| Formula | Space group | Case | experiment | Theory | Remark | Result |
|---|---|---|---|---|---|---|
| rutile-type PdF2 | P42/mnm | - | - | PBEsol | - | min. optical phonon freq. at Γ (imag. as negative) -30.39 1/cm |
| tetragonal SnCdO2 | P4/nmm | 0.5 GPa | - | rVV10 | - | dilatation ΔV/V -1.438 % |
| cubic K2SiF6 | Fm-3m | +3% strain applied along the [111] axis | - | r2SCAN | - | static dielectric constant ε0 5.2 |
| tetragonal Sn2ZrBa3O9 | P4/mmm | - | - | PBEsol | - | formation enthalpy -2.71 eV atom⁻¹ |
| Sr3AlNbO7 | I4mm | +1% biaxial strain in the (001) plane, other dimensions held | - | PBEsol | - | energy relative to the unstrained structure 2.683 meV per atom; average in-plane stress (tensile positive) 3.471 GPa |
| monoclinic H2YGaO4 | Pm | - | - | HSEsol | - | calculated band gap 4.74 eV |
| orthorhombic In2Ba3O3S3 | Imm2 | - | - | r2SCAN | - | atomic volume 23.5 Å³/atom |
| K2OsCl5Br | I4mm | -1.5% biaxial strain in the (001) plane | - | SevenNet-l3i5 (machine-learned potential) | - | energy relative to the unstrained structure 0.501 meV per atom; average in-plane stress (tensile positive) -0.194 GPa |
| siderite (FeCO3) | - | +1.6% equibiaxial strain in (0001), other strain components zero | unstrained FeCO3 (calcite type, R-3c): ordered moment = 5 μB (for Fe, neutron diffraction) | LDA | - | density of electronic states g(E) within roughly 0.2 eV on either side of the Fermi level 1.060 states/eV per atom; spin polarization near the Fermi level -100 %; largest atomic spin magnetic moment 3.569 μB |
| monoclinic PtSnS2Se2 | Pm | - | - | GW (G0W0@PBE) | - | calculated minimum direct band gap 1.051 eV |
| tetragonal AlNaSi | P4/nmm | - | - | rev-vdW-DF2 | - | bulk modulus B 43 GPa |
| cubic Sn3Ga | Fm-3m | - | - | revPBE | doubtful | average band velocity magnitude at EF 9.405 10⁵ m/s |
| Co3NiSb12 | R-3 | - | - | PBE | - | atomic volume 23.9 Å³/atom |
| RbCaBr2I | Pmma | on the lattice of CsCaBr2I | - | HSE06@PBE | - | calculated band gap 4.38 eV |
| monoclinic Ti2ZrGeO8 | P2 | +3% strain along [010], no Poisson relaxation | - | PBE | - | mean nearest-neighbour (NN) spacing 1.962 angstrom; distance from zirconium to the closest atom in its first coordination shell 2.075 angstrom; longest Zr–X distance (X = first-shell neighbor) 2.131 angstrom |
| tetragonal PbInTe2 | P4/mmm | - | - | revPBE+D3(BJ) | - | formation enthalpy -0.31 eV atom⁻¹ |